Q: What does r2SCAN give for LaHfRh in P4/nmm?
A: The lightness in the CIE L*a*b* color space is 75, the a* (CIELAB colour) is 3, the b* value is -2 and the chroma C* is 4.